Simulation summary

Calculations on the La-Zn-Cd-Ga compound La$_3$ZnCd$_2$Ga$_9$ [#22] with PBEsol (remark: doubtful: it relaxed to a cell whose proportions differ from the given one's by over 8%) yield a D(E) averaged from about 0.4 eV below to about 0.4 eV above E$_F$ of 0.334 states/eV per atom and an excess enthalpy over a mechanical mixture of I$\bar{4}$m2 LaZnGa$_3$ and I$\bar{4}$m2 LaCdGa$_3$ of 0.821 meV/atom.
With rVV10, we obtain for the neutral point defect $\mathrm{Vac_{Ag}}$ in Mg-Ag-Ga compound Mg$_6$Ag$_2$Ga [#164] (36-atom cell) a D(E) averaged from about 0.4 eV below to about 0.4 eV above E$_F$ of 0.322 states/eV per atom.
With PBEsol, we obtain for the point defect $\mathrm{Pd_{Ni}}$ in Ta-Ni-Cu compound TaNi$_4$Cu [#216] (1 in 16) a D(E) averaged from about 0.4 eV below to about 0.4 eV above E$_F$ of 0.708 states/eV per atom.
With LDA, we obtain for barium calcium silver oxide (BaCa$_2$Ag$_3$O$_6$) [#12] a D(E) averaged from about 0.4 eV below to about 0.4 eV above E$_F$ of 0.178 states/eV per atom.
Calculations on the neutral point defect $\mathrm{Vac_{N}}$ in Zr$_3$CN [#160] (35-atom cell) with PBEsol (remark: doubtful: the average over energy may be far from the value at the Fermi level itself, and can even change the other way) yield a D(E) averaged from about 0.4 eV below to about 0.4 eV above E$_F$ of 0.567 states/eV per atom.
With LDA, we obtain for the point defect $\mathrm{Ta_{Sc}}$ (13-fold site) in Sc$_5$P$_4$O [#79] (20% Ta) a D(E) averaged from about 0.4 eV below to about 0.4 eV above E$_F$ of 0.470 states/eV per atom.
With PBEsol+D3(BJ), we obtain for copper indium gallium telluride (CuInGaTe$_4$) [#16] a D(E) averaged from about 0.4 eV below to about 0.4 eV above E$_F$ of 0.537 states/eV per atom.
With r²SCAN-L, we obtain for the Ba-Ag-Ga compound BaAg$_2$Ga$_3$ [#191] a D(E) averaged from about 0.4 eV below to about 0.4 eV above E$_F$ of 0.373 states/eV per atom.
Calculations on a neutral Ni-on-Fe antisite in FeCoNiAl [F-43m] (32-atom cell) with LDA yield a D(E) averaged from about 0.4 eV below to about 0.4 eV above E$_F$ of 1.022 states/eV per atom, a spin polarisation near the Fermi level of -54.74 %, a total spin magnetic moment of the cell of 30.57 μB and a largest local spin magnetic moment μ$_{spin}$ of 2.662 μB.
Calculations on As substituting for Sb (next to 2 Sb and 4 Sn) in SnSb3 [Pmm2] (1 in 24) with HSEsol (remark: doubtful: the cells may differ in a second way, such as a distortion that only some of them made, so their differences needn't come from the stated change) yield a D(E) averaged from about 0.4 eV below to about 0.4 eV above E$_F$ of 0.393 states/eV per atom.
With HSE06, we obtain for Hf substituting for Pd in PdSe2 [Pa-3] (1 in 8) a D(E) averaged from about 0.4 eV below to about 0.4 eV above E$_F$ of 0.470 states/eV per atom.
Calculations on yttrium nickel palladium arsenide (Y$_2$NiPdAs$_2$) [#26] with MS0 (remark: doubtful) yield a D(E) averaged from about 0.4 eV below to about 0.4 eV above E$_F$ of 0.379 states/eV per atom.
With PBEsol, we obtain for the neutral point defect $\mathrm{Va_{Hf}}$ in hafnium zirconium vanadium nitride (HfZr$_2$V$_2$N$_5$) [#166] (40-atom cell) a D(E) averaged from about 0.4 eV below to about 0.4 eV above E$_F$ of 0.391 states/eV per atom, a total spin magnetic moment of the cell of 0.001 μB and a largest local spin magnetic moment μ$_{spin}$ of 0.001 μB.
With PBEsol, we obtain for the point defect $\mathrm{Sb_{Nb}}$ (site 4 of 4) in zirconium tantalum niobium nitride (ZrTaNb$_4$N$_6$) [#156] (1 in 16) a D(E) averaged from about 0.4 eV below to about 0.4 eV above E$_F$ of 0.285 states/eV per atom.
Calculations on the Ba-Ca-Au compound BaCaAu$_2$ [#123] with r2SCAN yield a D(E) averaged from about 0.4 eV below to about 0.4 eV above E$_F$ of 0.649 states/eV per atom.
Calculations on the neutral point defect $\mathrm{Nb_{Pt}}$ in Nb-W-Pt compound Nb$_6$WPt [#139] (32-atom cell) with r2SCAN yield a D(E) averaged from about 0.4 eV below to about 0.4 eV above E$_F$ of 0.789 states/eV per atom.
With HISS, we obtain for the point defect $\mathrm{In_{Au}}$ in strontium platinum gold germanide (Sr$_2$Pt$_3$AuGe$_4$) [#115] (1 in 4) a D(E) averaged from about 0.4 eV below to about 0.4 eV above E$_F$ of 0.318 states/eV per atom.
With HSE06, we obtain for Y$_4$AsP$_2$ [#11] a D(E) averaged from about 0.4 eV below to about 0.4 eV above E$_F$ of 0.452 states/eV per atom.
Calculations on cubic BaNbO$_3$ with rev-vdW-DF2 (remark: doubtful: the k-mesh, or the interpolation on it, may be too coarse) yield a D(E) averaged from about 0.4 eV below to about 0.4 eV above E$_F$ of 0.293 states/eV per atom.
With r²SCAN+rVV10, we obtain for the point defect $\mathrm{Ru_{Fe}}$ in Ti-Fe-Pt compound TiFePt$_2$ [#123] (1 in 8) (remark: doubtful) a D(E) averaged from about 0.4 eV below to about 0.4 eV above E$_F$ of 0.418 states/eV per atom, a spin polarisation near the Fermi level of -65.44 %, a total spin magnetic moment of the cell of 15.04 μB and a largest local spin magnetic moment μ$_{spin}$ of 2.910 μB.
Calculations on the Co-Pd-Pt-Ni compound Co$_2$PdPtNi$_5$ [#8] with BLYP yield a D(E) averaged from about 0.4 eV below to about 0.4 eV above E$_F$ of 1.327 states/eV per atom, a spin polarisation near the Fermi level of -64.07 % and a largest local spin magnetic moment μ$_{spin}$ of 1.796 μB.
Calculations on a neutral V-on-Cr antisite (site 3 of 3) in V3Cr5 [Cmmm] (32-atom cell) with PBEsol yield a D(E) averaged from about 0.4 eV below to about 0.4 eV above E$_F$ of 0.794 states/eV per atom.
Calculations on the point defect $\mathrm{Cu_{Pt}}$ (site 1 of 4) in Ru-Rh-Pt compound RuRh$_4$Pt$_7$ [#164] (3.57% Cu) with PBEsol yield a D(E) averaged from about 0.4 eV below to about 0.4 eV above E$_F$ of 1.459 states/eV per atom.
Calculations on the Ti-Nb-Mo-Cu compound TiNbMoCu [#216] with PBEsol yield a D(E) averaged from about 0.4 eV below to about 0.4 eV above E$_F$ of 0.897 states/eV per atom.